Calculations on In substituting for Al in AgAlO2 (P63/mmc) (1 in 8) with HSE06 yield a computed max. energy gap near E$_F$ of 2.698 eV and a computed highest occupied to lowest unoccupied eigenvalue gap of 2.698 eV. In experiments on undoped AgAlO2 (β, cristobalite type), the band gap is 2.95 eV. With optB86b-vdW, we obtain for PdGeTe (P2$_1$3, cubic) a density of states N(E) averaged over approximately E$_F$ ± 0.4 eV of 0.344 states/eV per atom. With LDA, we obtain for the (10-10) surface of Ni3Ga2Al (P-3m1) (10.5 Å film) a workfunction of 4.87 eV. Calculations on PtPd$_3$Al$_3$Ge (R3, rhombohedral) with HISS yield a density of states N(E) averaged over approximately E$_F$ ± 0.4 eV of 0.205 states/eV per atom.